Simulation summary

PBE+D3 predicts that GaAlN2 (space group No. 156) has a mean atomic volume of 11 Å^3/atom. PBEsol gives a (010)-oriented surface of In4P2AsSb (space group No. 8) (10.7 Å film) a VBM depth below vacuum of 4.9 eV.